At the r²SCAN level, the 13 O atoms (those within 4 Å of the defect) at an O vacancy (charge +2; the missing O was bonded to 3 In and 1 Zn; nearest metals Zn at 2.1 Å, In at 2.2 Å, In at 2.5 Å, In at 2.7 Å and Zn at 3.4 Å) in indium zinc oxide (amorphous, 1 In per 1 Zn) (remark: not checked against measurements; a learned potential made the glass; without the cell's charged background, about 0.2 eV higher per unit of positive charge) shows a mean initial-state O 1s binding-energy shift (relative to the same atoms without the defect) of 0.19 eV.

At the r2SCAN+rVV10 level, the reaction PH2* → PH* + H* (decomposition of an adsorbed fragment; the group's H moves to a surface Si atom that is two bonds from its site, and its P atom bonds to a surface Ge atom that is two bonds from its site) at the two atoms of one dimer (Si-PH2 and Si-H) on otherwise clean Si(001)-2×1 with one Ge atom in the nearest top site of the same kind that isn't bonded to the site (cell cross-section 2.36 nm² parallel to the surface) (remark: not checked against measurements; a bare dimer is flat rather than buckled in some state; its electronic state is in doubt) shows a reaction energy of -0.09 eV.

At the HSE06 on r2SCAN+rVV10 geometries level, bilayer InSe (parallel, AbbA BccB stacking) (biaxially strained by -2%, stacking written from the bottom layer up, anion sites capitalized) (remark: not checked against measurements) shows a mean electrostatic potential at the upper layer's atoms minus the lower's of -5.5 mV.

According to r2SCAN with HSE06 band edges, a sulfur substitutional on oxygen in B-niobium pentoxide (#15) (8f site, 2-fold Nb coordination, ⟨d⟩ = 1.94 Å) (remark: the host's gap is unsure) has a transition level above valence band (+4/0) of 2.55 eV and a transition level below conduction band (+4/0) of 1.52 eV.

According to a mean-field microkinetic model on r2SCAN+rVV10//rev-vdW-DF2 (worse than guessing on published processes), thermal ALD of RuSi on Ru/Si-terminated CsCl-type RuSi(110) from Ru(C6H6)(chd), then Si3H8 (doses: 10 Pa for 2 s then 100 Pa for 10 s, with 5 s purges, chd: 1,3-cyclohexadiene) (remark: this model missed its lab check; growth from the precursor alone may be false; the model has no sink for the precursor's carbon, so any that stays limits growth; no growth of RuSi, with solid SiC favoured; that may be false, as this functional puts deposition too far uphill; not yet steady) has a net Ru growth per cycle (400 °C) of 0.011 atoms/nm² and a net Si growth per cycle (400 °C) of 0.017 atoms/nm².

At the r²SCAN level, a Ga atom (bonded to 5 O; 3.51 Å from the defect) at an O vacancy holding one H (charge -1; as H on metal; the missing O was bonded to 1 Ga and 2 Zn; nearest metals In at 1.6 Å, In at 1.8 Å, Zn at 1.9 Å, Zn at 3.5 Å and In at 3.6 Å) in amorphous In-Ga-Zn oxide (In:Ga:Zn = 5:1:3) (remark: such values missed their lab check; a learned potential made the glass; it may ionize in a larger cell; metals trap two of the electrons, and in HSE06 such forms are almost never as stable as charge +1) shows a quadrupole coupling C_Q of ⁷¹Ga of -24.3 MHz and a field-gradient asymmetry η of 0.51.

According to r2SCAN+rVV10, a free-standing (111) film of 5 cation layers cut from polar orthorhombic (Pca21) Hf0.5Zr0.5O2 (polar axis c, Hf and Zr in alternate planes, at -3% biaxial strain, with 1 × (OH⁻ added on the positive face and H⁺ added on the negative face) per 43 Å² cell) (remark: not checked against measurements) has an in-plane stress along the cell's 6.93 Å edge (of the equally strained bulk crystal, positive if tensile) of -12.90 GPa, an in-plane stress perpendicular to the cell's 6.93 Å edge (of the equally strained bulk crystal, positive if tensile) of -14.96 GPa, an in-plane shear stress magnitude along the cell's 6.93 Å edge (of the equally strained bulk crystal) of 1.14 GPa, a surface stress along the cell's 6.93 Å edge (positive if tensile) of 6.14 N/m, a surface stress perpendicular to the cell's 6.93 Å edge (positive if tensile) of 3.30 N/m and a magnitude of the shear surface stress along the cell's 6.93 Å edge of 0.16 N/m.

At the PBE0-D3(BJ)/SMD//B3LYP-D4 level, the aqueous cleavage of the Ta-O bond of TaO(OH)2-OTaO(OH)2 (a cluster model of Ta2O5) by acid hydrolysis with H3O⁺ (2 further explicit waters, etchant at 1 mol/L, hydrolysis) (remark: this method missed its lab check; includes the metal's uptake of water; the metal may hold too few waters; forms with a further bridge, which can be much lower, were left out) shows a Gibbs energy of the reactant complex relative to the separated reactants (25 °C) of -49.1 kJ/mol, a Gibbs energy of the transition state relative to the separated reactants (Ta-O breaks, 25 °C) of 12.4 kJ/mol and a Gibbs energy of the product complex relative to the separated reactants (25 °C) of -17.1 kJ/mol.

According to RPBE ΔSCF on r2SCAN+rVV10 geometries, a C atom (bonded to 2 H, O and C) of intact adsorbed SiMe3(OEt) on TiN(100) (clean surface) (0.86 nm⁻² coverage) (remark: not checked against measurements; the hole is probably overscreened in this small cell) has a core-level C 1s binding-energy shift (relative to C bonded to 2 H, O and C in gaseous SiMe3(OEt), after adding the adsorbate-free surface's work function) of -1.46 eV.

According to rev-vdW-DF2//r2SCAN+rVV10, the reaction MoO2Cl2 → MoO2Cl* + Cl* at a full inhibitor layer of bis(dimethylamino)dimethylsilane (bound by SiMe2(NMe2)2 → SiC6H17N2* + ½ H2; 1.2 per nm²), less one molecule per cell, on Pt (111), bare (cell footprint 1.67 nm²) (remark: not checked against measurements) has a transition-state energy (relative to the separated reactants) of -1.37 eV, a shift of the transition-state energy by the inhibitor (inhibited less uninhibited surface, each at its best site) of -0.28 eV and a reaction energy (from the separated reactants to the adsorbed products) of -1.64 eV.

At the ωB97M-V/SMD//B3LYP-D4 level, the aqueous cleavage of the Ge-Si bond of Ge(SiH3)(OH)2-SiH3 (a cluster model of SiGe) by F⁻ (1 further explicit water, etchant at 1 mol/L, associative path) (remark: this method missed its lab check; with so few waters the separated reactants lie too high, so the etchant seems too reactive) shows an electronic energy of the product complex relative to the separated reactants of -39.0 kJ/mol.

At the rev-vdW-DF2//r2SCAN+rVV10 level, the reaction C2H4(g) → C2H4* (addition to dangling bonds; one C atom bonds to the bare site) at a bare C atom on otherwise H-covered (0001̄) surface of 4H-SiC (neighbouring C site occupied by H, cell area 0.98 nm²) (remark: not checked against measurements) shows an adsorption energy before reaction (negative if bound) of -0.20 eV and a reaction energy (from the separated reactants to the product) of -0.78 eV.

According to HSE06 on r2SCAN+rVV10 geometries, a vacuum-separated ZrO₂ (110) slab containing 8 cation planes and constructed from the tetragonal structure (space group P42/nmc) (indices referred to a 3.6 × 3.6 × 5.2 Å cell, in-plane lattice parameters optimized, as-cut areas used, clean surfaces) (remark: not checked against measurements; the k-mesh can miss a band edge) has an electron affinity (from the bulk band edge, mean of both faces) of 3.24 eV.

At the GGA-PBEsol level, Pca2₁ HfO₂ with 75% Zr on the cation sites (stress-free cell, one SQS of composition Zr₂₄Hf₈O₆₄, uniform +P to -P reversal, polar ↔ spacer layers) (remark: not checked against measurements; another path to the same state is lower) shows a switching barrier of 102.4 meV per formula unit.

At the RPBE level, the Σ37 (610)[001] symmetric tilt grain boundary in fcc Ir (remark: not checked against measurements) shows a work of separation of 3.76 J/m².

At the ωB97M(2)//PBE0-D3(BJ) level, gaseous WOI shows an energy of the broken-symmetry doublet relative to the quartet of 54.2 kJ/mol.

At the PBEsol (partly with r2SCAN force constants) + T-matrix and Boltzmann transport level, a fluorine substitutional on nitrogen in wurtzite gallium nitride (#186) (q = 0, F displaced into an interstitial–vacancy-like geometry, isotropic average) (remark: the same calculation in r2SCAN missed its lab check; rough, as it's largely extrapolated to long waves) shows a lattice thermal conductivity at 300 K (1e21 defects/cm³) of 22.8 W/(m K).

At the r2SCAN+rVV10 level, orthorhombic antipolar HfO₂ (space group No. 61, Pbca) containing calcium on 3.12% of its cation sites and charge-balancing oxygen vacancies on 1.56% of its O sites (epitaxially strained to the (111) plane of the polar phase at -3% biaxial strain, in its own lowest-energy orientation, single Hf₃₁CaO₆₃ SQS) shows an effective coordination number of Ca of 5.8, a mean bond length of Ca of 2.268 Å, an effective coordination number of Hf of 6.7, a mean bond length of Hf of 2.109 Å, an effective coordination number of O of 3.4 and a mean bond length of O of 2.110 Å.

According to rev-vdW-DF2, the reaction SiN(CH3)2* → N(CH3)2* + Si* on Si-terminated TiSi(210) (axes b < c < a) has a N-Si distance in the transition state (breaking bond) of 2.71 Å, a magnitude of the transition state's imaginary frequency (rigid slab) of 145 cm-1, a net Bader charge on the adsorbate in the transition state of -0.67 e and a zero-point correction to the forward barrier of -0.06 eV.

At the ωB97M-V//ωB97X-D3(BJ) level, the fragmentation pathway [AsFBr]⁺ → AsF + [Br]⁺ (gas phase) (remark: not checked against measurements) shows a dissociation energy at 0 K of 5.73 eV.

According to r2SCAN+rVV10, an F atom (bonded to Ga of the surface; accepting an H bond from O) of reacted F2 (split into F (on Ga and Zn) and F (on Ga)) on am-InGaZnO₄ with a surface OH concentration of 6.9 per nm² (0.86 nm⁻² coverage) (remark: one small patch, and a learned potential made the glass; the surface is metastable, as it has a lower form; other products may be lower) has a bond length F-Ga (to the surface) of 1.78 Å, a hydrogen-bond length from H to its acceptor (accepted from O) of 2.01 Å and a height above the adsorbate-free surface's top heavy atom of 0.4 Å.

According to r2SCAN-D4//ωB97X-D3(BJ), the gas-phase reaction HfCpCl3 + cyclo[CH2SiH2CH2SiH2] → Hf(CH2SiH2CH2SiH2Cl)CpCl2 (second reactant: a molecular model of a carbosilane ring of two Si; surface modeled: a low-k organosilicate) (remark: not checked against measurements; another of the model's groups binds in the highest saddle, which may lie too low) has an activation enthalpy at 298 K (from separated reactants, singlet path) of 122.2 kJ/mol.

According to optB88-vdW//rev-vdW-DF2, the reaction Mo(CH2CHCH2)Cp(CO)2* → Mo(CH2CHCH)Cp(CO)2* + H* on Mo(110) (remark: the same calculation in rev-vdW-DF2 missed its lab check; it probably has a faster way to split) has an activation barrier from the adsorbed reactant of 0.75 eV and an energy of the transition state relative to the gas-phase reactant of -4.10 eV.

According to r²SCAN, Al segregated at the Σ5 (310)[001] symmetric tilt grain boundary in fcc Rh (solute on the most highly compressed Rh site, 0.91 nm² of boundary per solute atom) (remark: this method missed its lab check) has a segregation energy from a substitutional site in bulk Rh (negative if bound) of -0.07 eV.